1. Ca2Zn2SiGa (P-6m2): PBEsol elastic stiffness constant C33 54.82 GPa, elastic stiffness constant C44 43.46 GPa, polarization-averaged intraband plasma energy 4.139 eV, unscreened plasma energy in the basal plane 3.836 eV, ħω_p,c 4.686 eV, directionally averaged resistivity–mean free path product 16.21 10⁻¹⁶ Ω m²
2. BeCdSi2P4 (I-4): r2SCAN volume 18.9 A^3/atom
3. monoclinic HfO2 (P21/c), -2% biaxial strain in the (010) plane: PBEsol strain energy per atom 8.143 meV atom⁻¹, mean in-plane stress σ_∥ (positive = tensile) -5.582 GPa
4. zinc-blende CdSe (F-43m), -3% biaxial strain in the (110) plane, other dimensions held: PET-OMat-S (machine-learned potential) (remark: without LO-TO splitting) highest Γ-point phonon frequency 175 cm^-1; vs experimental value: unstrained CdSe (zincblende, F-43m): zone-centre TO phonon = 169 cm⁻¹ (300 K)